First-principles data

Crystal & Symmetry & Theory & Remark & Formation energy referenced to the I4/m phases of GaAl$_4$N$_5$ and InAl$_4$N$_5$ [meV per atom] \\
\hline
InGaAl8N10 & P4/m & revPBE0 & doubtful: it includes the strain energy of another functional's geometry & 11.06 \\